DFT results

| Compound | Symmetry | Case | Functional | Shortest H-Cu interatomic distance [Å] |
|---|---|---|---|---|
| Cu | Fm-3m, #225 | Cl_Cu + H_i defect complex, 108-site supercell, pair separation 3.11 Å, 3 common host neighbors, H coordinated by 6 Cu | r2SCAN | 1.79 |